Simulation summary

1. MgV2O5 in Cmcm, at 300 K: r²SCAN+U median free path of the heat carriers 29 nm, median velocity of the phonons responsible for heat conduction 3.5 km s⁻¹, median phonon lifetime (heat-carrying modes) 7.0 ps
2. HgCdTe2 in Cm, #8: r²SCAN+rVV10 and r²SCAN (remark: signs depend on the cell's orientation) piezoelectric stress constant (e11) 0.09 C/m², piezoelectric stress constant (e12) -0.04 C/m², piezoelectric stress constant (e13) -0.04 C/m², piezoelectric stress constant (e15) 0.04 C/m², piezoelectric stress constant (e24) -0.09 C/m², piezoelectric stress constant (e26) -0.04 C/m²
3. NiMnS4 in C2/m, at 600 K: r²SCAN+rVV10 median speed of the phonons responsible for heat conduction along the easiest heat-flow direction 2.9 km s⁻¹, median lifetime of heat-carrying phonons along the direction of highest thermal conductivity 9.1 ps
4. KNa2YSi6O15 in Imma, #74: DFT-r2SCAN mean onsite force constant of the potassium atoms 27 N/m, mean onsite force constant of the sodium atoms 58 N/m, mean onsite force constant of the yttrium atoms 259 N/m, mean onsite force constant of the silicon atoms 765 N/m, mean onsite force constant of the oxygen atoms 351 N/m